Simulation summary

## NH2/H-terminated AlN(10-10) (one NH2 on each top-layer Al, one H on each top-layer N), Al atom (in C4H10AlO; bonded to O and C, and to 2 N of the surface) of the adsorbed product of the step N-H* + AlMe2(OiPr) → N-AlMe(OiPr)* + CH4, surface concentration Γ = 1.08 nm⁻²
PBEsol ΔSCF on r2SCAN+rVV10 geometries results
remark: not checked against measurements; the product may have lower forms
Al 2p3/2 CLS (ref. Al bonded to O and 2 C in gas-phase DMAI): -1.99 eV